DFT results

formula & symmetry & functional & DOS within ~0.4 eV of EF [states/eV per atom] \\
\hline
MgYPd4Pb2 & No. 12 & r²SCAN & 0.408 \\